Computed values

r2SCAN+rVV10 predicts that the etch step *ReCl2 + *Cl → ReCl3(g) (the Re is an adatom, and takes Cl from the terrace) on Re(0001) with its terrace covered by 5.7 Cl per nm² (1.05 nm² surface cell) has a Re-Cl separation at the saddle point (bond formed in the reaction) of 2.55 Å, a Re–Cl distance at the saddle point, shorter of two bonds broken by the reaction of 3.00 Å, a Re-Cl distance at the transition state, a bond that the reaction breaks, longer of two of 4.50 Å and a ν_imag of the transition state (lower bound) of 79 1/cm.